HLuO (#166)
functional: AM05
calculated lowest direct band-gap energy E_dir: 3.432 eV

Sn5SSe3Te (R3m), +1.5% uniaxial strain along [0001], other dimensions held
functional: r²SCAN
remark: doubtful: a control may not isolate what it is meant to, or may not be quite as described
calculated lowest direct band-gap energy E_dir: 0.327 eV

MoN2 (#194)
functional: HSE06
calculated lowest direct band-gap energy E_dir: 1.593 eV

O1-NiO2 (P-3m1), +1.6% uniaxial strain along [1-100], other dimensions held
functional: M06-SX
calculated lowest direct band-gap energy E_dir: 3.223 eV

AsCsK2O4 (#121), external pressure of 5 GPa
functional: r2SCAN+D3(BJ)-ATM+SOC
calculated lowest direct band-gap energy E_dir: 4.757 eV

Hf2S3Se3Sn (#156)
functional: r2SCAN+rVV10
calculated lowest direct band-gap energy E_dir: 1.477 eV

zinc-blende CdSe, -1% strain applied along the [110] axis
functional: HSE06
calculated lowest direct band-gap energy E_dir: 1.478 eV
lab value: unstrained CdSe (zincblende, F-43m): band gap 1.7 eV (300 K)

Cl6CsSb (#148), +2.4% (0001) biaxial strain
functional: RS-DDH
calculated lowest direct band-gap energy E_dir: 4.947 eV